## La$_{3}$AsP$_{2}$ [No. 139]
r2SCAN+rVV10 results
mean Bader basin volume (La): 22.6 Å³
mean Bader basin volume (As): 34.8 Å³
mean Bader basin volume (P): 33.6 Å³

## YSeCl [Pmmn]
r2SCAN+rVV10 results
quadrupole coupling size (Cl): 7.61 MHz
highest NQR line (Cl): 4.07 MHz

## CaAg5Sn2 [Immm]
DFT (r2SCAN) results
width of hyperbolic range: 0.00 eV
mean interband ε2 from 800 to 2500 nm: 29

## RbV3O8 [P21/m]
DFT (r2SCAN) results
mean Bader charge (Rb): 0.92 e
mean Bader charge (V): 2.29 e
mean Bader charge (O): -0.97 e

## AuPdRhLa [No. 47]
DFT (r2SCAN) results
unscreened plasma energy of free electrons: 4.40 eV
least unscreened plasma energy over polarisations: 4.22 eV
lowest plasmon: 12.25 eV
sunlight absorbed by an opaque piece: 51 %
daylight through a 10 nm film: 20 %
width of hyperbolic range: 0.00 eV

## Hf$_{2}$ScBa$_{3}$O$_{9}$ [No. 164]
hybrid DFT (HSE06) results
calculated band gap: 0.0 eV

## InYb$_{2}$ [No. 62]
DFT (r2SCAN) results
interband ε2 (3 eV): 7.3
interband ε2 (5 eV): 4.9

## UPaAs$_{4}$ [No. 99]
DFT (r2SCAN) results
magnetic moment: 0.0 μB per atom